First-principles data

DD-PBE0 on HSE06 geometries predicts that a Sb_N center in 2H-aluminum nitride (charge -1, spin 1/2, about Cs symmetry, nucleus: Sb with 4 Al at 2.36 to 2.41 Å, part of the defect, 2.41 Å from the atom with the most spin) (remark: the sign means little, as η is near 1) has a quadrupole coupling eQVzz/h of ¹²¹Sb of -60.3 MHz.

HSE06 gives the Sb_Sn-V_Sn associate in rutile tin dioxide (charge -2, spin 1/2, about C1 symmetry, nucleus: Sb with 6 O at 1.88 to 2.07 Å, part of the defect, 5.11 Å from the atom with the most spin) (remark: not fully relaxed; the sign means little, as η is near 1) a quadrupole coupling eQVzz/h of ¹²¹Sb of -137 MHz and a field-gradient asymmetry η of 0.92.

PBEsol on HSE06 geometries predicts that the Sb_Ge-V_Ge associate in tetragonal germanium dioxide (charge -2, spin 1/2, about C1 symmetry, nucleus: Sb with 6 O at 1.86 to 2.04 Å, part of the defect, 4.44 Å from the atom with the most spin) (remark: the sign means little, as η is near 1) has a quadrupole coupling eQVzz/h of ¹²¹Sb of -139 MHz.